{"formula": "monoclinic Cs2TeBr3Cl3", "sg": "Cm", "xc": "DFT (r2SCAN)", "mean distance from the Cs site to its 12 nearest neighbours [Å]": 3.836}
{"formula": "monoclinic CsNaNb2O6", "sg": "Pm", "xc": "DFT (r2SCAN)", "mean distance from the Cs site to its 12 nearest neighbours [Å]": 3.205}